{"formula": "Zr10Ga6N (10-11) surface", "sg": "P-31m, #162", "case": "thickness t = 8.7 Å", "xc": "DFT (r2SCAN)", "workfunction [eV]": 3.5}
{"formula": "HfZrTi2Se8", "case": "S replacing Se (next to 2 Ti and 1 Zr) in a sheet, 1 out of 32", "xc": "rev-vdW-DF2", "workfunction [eV]": 5.5}
{"formula": "Sc5Ru4In (101) surface", "sg": "P4/mmm, #123", "case": "thickness t = 9.4 Å", "xc": "hybrid DFT (HSE06)", "workfunction [eV]": 3.6}
{"formula": "CoPt2Ni3 (10-10) surface", "sg": "P-3m1, #164", "case": "thickness t = 4.6 Å", "xc": "DFT (LDA)", "workfunction [eV]": 5.2}
{"formula": "Nb2VC2 (001) surface", "sg": "C2/m, #12", "case": "thickness t = 16.5 Å", "xc": "DFT (PBEsol)", "workfunction [eV]": 3.3}
{"formula": "Ti3WNi2", "sg": "P4/mmm", "case": "(110) surface, 8.7 Å film", "xc": "hybrid DFT (HSE06)", "workfunction [eV]": 4.4}
{"formula": "Sc4O", "sg": "Cmce", "case": "(110) surface, 8.4 Å film", "xc": "hybrid DFT (HSE06)", "workfunction [eV]": 2.8}
{"formula": "TiNbC2 (110) surface", "sg": "P4/mmm, #123", "case": "thickness t = 8.8 Å", "xc": "rev-vdW-DF2", "workfunction [eV]": 4.2}
{"formula": "Sr4RhAg (010) surface", "sg": "C2/c, #15", "case": "thickness t = 14.4 Å", "xc": "DFT (r2SCAN)", "workfunction [eV]": 2.6}
{"formula": "Mn2GaGe (110) surface", "sg": "I4mm, #107", "case": "thickness t = 5.7 Å", "xc": "hybrid DFT (HSE06)", "workfunction [eV]": 4.1}
{"formula": "NbRu5Si4", "sg": "P4/mmm", "case": "(110) surface, 6.2 Å film", "xc": "optB88-vdW", "workfunction [eV]": 5.0}
{"formula": "MnNi2", "case": "film, in (001) orientation,, ~11 Å thick ({100} of the parent cubic lattice), outermost Mn replaced by Co", "xc": "DFT (r2SCAN)", "workfunction [eV]": 4.7}